Simulation summary

With r2SCAN+rVV10, we obtain for a Si atom (bonded to 2 H and 2 N, and to O of the surface) of intact adsorbed SiH2(NEt2)2 on non-crystalline InGaZnO<sub>4</sub> carrying 6.9 OH per nm² of surface (surface coverage 0.43 nm⁻²) (remark: one small patch, and a learned potential made the glass; the surface is metastable, as it has a lower form; at best metastable, as a reacted form is lower; a bond of the surface opens) a smallest bond length d(Si–H) of 1.52 Å, a distance from Si to its farthest bonded H neighbor of 1.53 Å, a smallest bond length d(Si–N) of 1.74 Å, a distance from Si to its farthest bonded N neighbor of 1.99 Å, a length of the Si-O bond to the substrate of 1.71 Å and a height above the topmost non-hydrogen atom of the adsorbate-free surface of 1.1 Å.
With r2SCAN+rVV10, we obtain for a Si atom (in ClH2Si; bonded to 2 H and Cl, and to 2 Cu of the surface) of reacted SiH2Cl2 (split into ClH2Si (on Cu) and Cl (on Cu)) on clean Cu(100) (surface coverage 0.99 nm⁻²) (remark: other products may be lower) a smallest bond length d(Si–H) of 1.49 Å, a distance from Si to its farthest bonded H neighbor of 1.60 Å, a Si–Cl bond length of 2.17 Å, a closest Si–Cu contact distance to the surface of 2.25 Å, a d<sub>max</sub>(Si–Cu) to the surface of 2.37 Å and a height above the topmost non-hydrogen atom of the adsorbate-free surface of 1.9 Å.
With r2SCAN+rVV10, we obtain for a Si atom (in C4H12NSi; bonded to 2 H and N, and to O of the surface) of the adsorbed product of the step O-H* + SiH2(NEt2)2 → O-SiH2(NEt2)* + HNEt2 on wurtzite ZnO(10-10) hydroxylated to 3.0 terminal and 3.0 bridging OH plus 3.0 adsorbed H<sub>2</sub>O per nm² (surface coverage 0.75 nm⁻²) (remark: the product may have lower forms) a smallest bond length d(Si–H) of 1.48 Å, a distance from Si to its farthest bonded H neighbor of 1.49 Å, a Si–N bond length of 1.72 Å, a length of the Si-O bond to the substrate of 1.64 Å and a height above the topmost non-hydrogen atom of the adsorbate-free surface of 1.6 Å.
Calculations on a Si atom (bonded to 3 H, and to 2 Ti of the surface) of intact adsorbed SiH3 on bare TiN(100) (coverage 0.86 per nm²) with r2SCAN+rVV10 yield a smallest bond length d(Si–H) of 1.51 Å, a distance from Si to its farthest bonded H neighbor of 1.57 Å, a closest Si–Ti contact distance to the surface of 2.64 Å, a d<sub>max</sub>(Si–Ti) to the surface of 3.03 Å and a height above the topmost non-hydrogen atom of the adsorbate-free surface of 2.4 Å.